Q: What does r²SCAN ΔSCF on r²SCAN+rVV10 geometries give for a C atom (in a molecule with no bond to the surface; bonded to 3 H and C) of intact adsorbed butanal on amorphous SiO2 bearing 4.1 OH groups per square nanometer (at a coverage of 0.69/nm²) (remark: its lab check passed, but had no case like this; one small patch, and a learned potential made the glass; the surface is metastable, as it has a lower form; at best metastable, as a reacted form is lower)?
A: The C 1s binding energy (referenced to the vacuum level of the adsorbate-free surface, calibrated to one measured line) is 289.93 eV.

Task: estimate the ωB97M-V/SMD//B3LYP-D4 result for Si(NHSiH3)(NH2)2-NHSiH3 (silicon nitride cluster model) + HF2⁻ in water at the first intermediate of Si-N cleavage (3 further explicit waters, etchant at 1 mol/L, associative path; at this point: adduct).
Answer: WBI of the Si–N bond to the leaving group 0.71, IAO partial charge of the central Si 1.75 e, leaving N atom charge (IAO) -1.18 e and Si-F WBO (newly formed bond) 0.45

Q: What does optB88-vdW//r²SCAN+rVV10 give for the reaction Ru(tmm)(CO)3 → Ru(tmm)(CO)2* + CO (Ru(tmm)(CO)3 = tricarbonyl(trimethylenemethane)ruthenium) at a full inhibitor layer of (dimethylamino)trimethylsilane (bound by SiMe3(NMe2) + H* → SiC3H9* + C2H7N; 3.4 per nm²) on amorphous InGaZnO4 surface bearing 6.9 OH groups per nm² (in-plane cell area 1.16 nm²) (remark: not checked against measurements; a structure isn't fully relaxed; from a constrained structure, not a true saddle; one patch of a glass that a learned potential made; the slab has a lower form)?
A: The energy of the transition state with respect to the separated reactants is 3.30 eV, the activation barrier relative to the adsorbed state is 3.86 eV and the ΔE‡ shift of the TS level by the inhibitor (inhibited − uninhibited, best site on each) is 2.74 eV.

Q: What does PBEsol give for Ba-doped polar orthorhombic ZrO2 (Pca2₁) with Ba on 3.12% of cation sites and charge-compensating vacancies on 1.56% of O sites ((111) film with ε_xx = ε_yy = +2% in the film plane, one Zr31BaO63 SQS supercell, homogeneous reversal, former spacer layers carrying the polarization afterwards and former polar layers acting as spacers) (remark: the same calculation in r2SCAN+rVV10 missed its lab check; real films switch at far lower fields)?
A: The ideal coercive field from the steepest point of the switching energy profile, forward is 6.4 MV/cm and the intrinsic E_c from the steepest slope of the path (backward) is 6.7 MV/cm.

Q: What does RPBE on r²SCAN geometries give for vacancy-assisted ruthenium migration in TaC (tantalum carbide) [Fm-3m, #225] (on the Ta sublattice, in a pair with one Ta vacancy) (remark: not checked against measurements; activation energies built on it missed their lab check)?
A: The migration barrier in all three dimensions is 4.54 eV and the highest transition-state energy among the impurity hops, referenced to the ground-state impurity–vacancy complex is 2.98 eV.

Task: estimate the r2SCAN result for an unsaturated bond on a Ge atom bonded to three O atoms, close to the interface of GeO2 on Ge(001) (3.7 Å into the amorphous GeO2 from interface 2, total charge +1, reaction: Ge-H + H on an anion → bare Ge + H2) (remark: one path at one site in one model; not checked against measurements).
Answer: forward activation energy 1.37 eV

Task: estimate the r²SCAN ΔSCF on r²SCAN+rVV10 geometries result for a Ta atom (bonded to H and 5 Cl) of intact adsorbed TaCl5 on H-terminated Si(100)-(2×1) (one H per dimer atom) (at a coverage of 0.85/nm²) (remark: its lab check passed, but had no case like this; its calibration, in a metal, may not carry over; less sure, as electrons probably drifted into a level that the hole pulls down; less sure for a transition metal in a compound).
Answer: Ta 4f7/2 binding energy (referenced to the vacuum level of the adsorbate-free surface, calibrated to one measured line) 31.65 eV

Q: What does rev-vdW-DF2 give for substitutional Ga at a lattice site 1.9 Å below the ferromagnetic Co(0001) surface?
A: The h_Ga above the clean-surface top atomic plane is -1.96 Å, the distance of Ga from the ideal lattice position is 0.02 Å, the distance from the gallium atom to its nearest cobalt neighbor is 2.49 Å, the Bader charge of the gallium atom is 0.27 e, the change in the slab's magnetic moment is -3.1 μB and the maximal displacement magnitude among host atoms is 0.07 Å.

Q: What does RPBE//r²SCAN+rVV10 give for the reaction Sc(NMe2)2* + F* → Sc vacancy + ScF(NMe2)2(g) at a top Sc atom (originally bonded to 5 F) on 5-coordinated surface site of ScF3 (100) (1.62 nm² slab cell) (remark: not checked against measurements; a state may be metastable; the vacancy's form may be peculiar to r2SCAN+rVV10)?
A: The energy required for desorption of the etch product is 3.17 eV.

Task: estimate the r²SCAN + transition-state theory with a kT/h prefactor result for a Si dangling bond (backed by two Si and one O) near the interface of Al2O3 on Si(001) (0.6 Å into the Si from interface 1, the upper (001) face of Si against Al2O3, total charge 0, reaction: Si-H → bare Si + H in a nearby bond) (remark: one path at one site in one model; more than one step, with one saddle converged; the same calculation in HSE06 missed its lab check).
Answer: log₁₀ of the forward reaction rate (s⁻¹) including zero-point energy at 125 °C -22.4, log₁₀ of the forward reaction rate (s⁻¹) including zero-point energy at 400 °C -7.7, log10 of the ZPE-corrected reverse rate constant in s⁻¹ at 125 °C 3.6 and log10 of the ZPE-corrected reverse rate constant in s⁻¹ at 400 °C 7.6

Q: What does PBE0-D3(BJ)//ωB97X-D3(BJ) give for the gas-phase dissociation GeF4(NHMe2) → GeF4 + HNMe2 (remark: not checked against measurements)?
A: The bond dissociation energy at 0 K is 0.96 eV.

Task: estimate the r²SCAN-D4//ωB97X-D3(BJ) result for gaseous AlH2(NHMe) (name: dihydrido(methylamido)aluminium) (remark: this method's mean absolute error is over its lab check's limit).
Answer: vertical ionization energy 8.99 eV